Simulation summary

DFT (PBEsol) gives Cl diffusion in fcc Au (bulk) (remark: the same calculation in r2SCAN missed its lab check) an activation energy for migration of the Cl–vacancy pair on Au sites of 0.88 eV.